DFT results

Formula; Case; Functional; Remark; Result
Zn-for-Si substitution near the interface of a-SiO₂ capping a-InGaZnO₄ (model 2); 0.9 Å into the amorphous SiO2 from interface 2, at a site bonded to 4 O; HSE06 hybrid DFT; "one site in one model; this method missed its lab check"; 17O isotropic hyperfine interaction at the main spin-bearing atom, charge state -1 -52.9 MHz
near-interface O interstitial in the m-HfO₂(001)/a-SiO₂ stack; 2.2 Å into the monoclinic HfO2 from interface 1, bonded to 2 Hf + 1 O at charge +2, bonded to 2 Hf + 1 Si at charge -2; HSE06 hybrid DFT; "one site in one model; the defect moves or rebonds away from this site; its depth differs with its charge; this method missed its lab check"; 17O isotropic hyperfine interaction at the main spin-bearing atom, charge state -1 -59.7 MHz
interstitial-type O defect near the boundary of non-crystalline HfO₂ on non-crystalline In₃GaZn₂O₈; 0.3 Å into the amorphous In3GaZn2O8 from interface 2, bonded to 1 Hf + 1 In + 1 O at charge 0, bonded to 2 Hf + 1 In at charge -2; HSE06 hybrid DFT; "one site in one model; its depth differs with its charge; this method missed its lab check"; 17O isotropic hyperfine interaction at the main spin-bearing atom, charge state -1 -52.8 MHz
interstitial H near the interface of amorphous La2O3 on amorphous HfO2; 3.8 Å into the amorphous HfO2 from interface 1, bonded to 1 O at charge +1, bonded to 2 Hf + 2 La at charge -1; HSE06 hybrid DFT; "one site in one model; this method missed its lab check"; 17O isotropic hyperfine interaction at the main spin-bearing atom, charge state 0 -145.1 MHz